Calculated properties

* rhombohedral barium titanium oxide (space group R3m), Mo incorporated on the Ti sublattice (Mo_Ti), each chemical potential set to the energy per atom of the pure element: r²SCAN with HSE06 band edges (remark: not checked against measurements) midgap formation energy 2.32 eV, energetically most favorable charge state, Fermi level halfway between VBM and CBM 2 e
* C-type scandium(III) oxide, K incorporated on the Sc sublattice (K_Sc), Wyckoff site 8a, coordination number 6 with O ligands, mean distance 2.12 Å, each chemical potential equal to the energy per atom of the pure element: HSE06 (remark: a hybrid suits this metal reservoir poorly; not checked against measurements) midgap formation energy 7.75 eV, energetically most favorable charge state, Fermi level halfway between VBM and CBM -2 e, formation energy E_f of the defect with charge +2 for a Fermi level at the top of the valence band 10.37 eV, formation energy E_f of the defect with charge +1 for a Fermi level at the top of the valence band 10.78 eV, formation energy E_f of the defect with charge 0 for a Fermi level at the top of the valence band 11.41 eV, formation energy E_f of the defect with charge -1 for a Fermi level at the top of the valence band 12.36 eV
* AlInP₂ (space group P4̄m2), Zr incorporated on the In sublattice (Zr_In), each chemical potential set to the energy per atom of the pure element: r²SCAN with HSE06 band edges (remark: not checked against measurements) midgap formation energy -0.23 eV, energetically most favorable charge state, Fermi level halfway between VBM and CBM 1 e
* tetragonal lead titanium oxide (space group P4mm), Br incorporated on the O sublattice (Br_O), Wyckoff 1b, 1 × Ti at ⟨d⟩ = 1.76 Å, all Δμ = 0 relative to the elements: r²SCAN with HSE06 band edges (remark: not checked against measurements) midgap formation energy 3.13 eV, energetically most favorable charge state, Fermi level halfway between VBM and CBM 1 e
* Al₇N₈Sc (space group Cm), Pd incorporated on the Sc sublattice (Pd_Sc), ordered alloy, elemental reference states for all atomic chemical potentials: rev-vdW-DF2 with HSE06 band edges (remark: not checked against measurements) midgap formation energy 7.09 eV, energetically most favorable charge state, Fermi level halfway between VBM and CBM 0.00 e
* rhombohedral lanthanum aluminum oxide (space group R3̄c), vanadium incorporated on the Al sublattice, each chemical potential set to the energy per atom of the pure element: rev-vdW-DF2 with HSE06 band edges (remark: not checked against measurements) midgap formation energy 1.83 eV, energetically most favorable charge state, Fermi level halfway between VBM and CBM 1 e
* rhombohedral Sb2Te3 (space group R-3m), Ba on Sb's site, with the pure elements as reservoirs: HSE06 (remark: an unsure finite-size correction; not checked against measurements) midgap formation energy -3.07 eV, energetically most favorable charge state, Fermi level halfway between VBM and CBM -1 e, formation energy E_f of the defect with charge -1 for a Fermi level at the top of the valence band -2.83 eV
* Zn4SeS3 (space group P-43m), Sb on Zn's site, an ordered alloy, with the pure elements as reservoirs: rev-vdW-DF2 with HSE06 band edges (remark: not checked against measurements) midgap formation energy 2.74 eV, energetically most favorable charge state, Fermi level halfway between VBM and CBM 1 e
* B-niobia, vanadium incorporated on the Nb sublattice, each chemical potential set to the energy per atom of the pure element: rev-vdW-DF2 with HSE06 band edges (remark: not checked against measurements) midgap formation energy 1.68 eV, energetically most favorable charge state, Fermi level halfway between VBM and CBM 0.00 e
* inverse spinel dizinc stannate (space group P4₁22), Pt incorporated on the Sn sublattice (Pt_Sn), each chemical potential set to the energy per atom of the pure element: HSE06 (remark: a hybrid suits this metal reservoir poorly; not checked against measurements) midgap formation energy 3.21 eV, energetically most favorable charge state, Fermi level halfway between VBM and CBM 0.00 e, formation energy E_f of the defect with charge +1 for a Fermi level at the top of the valence band 2.58 eV, formation energy E_f of the defect with charge 0 for a Fermi level at the top of the valence band 3.21 eV
* ZrSiO4 (space group I41/amd), N on O's site, with the pure elements as reservoirs: HSE06 (remark: not checked against measurements) midgap formation energy 4.61 eV, energetically most favorable charge state, Fermi level halfway between VBM and CBM -1 e, formation energy E_f of the defect with charge +4 for a Fermi level at the top of the valence band -1.08 eV, formation energy E_f of the defect with charge 0 for a Fermi level at the top of the valence band 5.36 eV, formation energy E_f of the defect with charge -1 for a Fermi level at the top of the valence band 7.84 eV
* zinc blende cadmium(II) telluride, Pd incorporated on the Cd sublattice (Pd_Cd), each chemical potential set to the energy per atom of the pure element: rev-vdW-DF2 with HSE06 band edges (remark: not checked against measurements) midgap formation energy 1.70 eV, energetically most favorable charge state, Fermi level halfway between VBM and CBM 0.00 e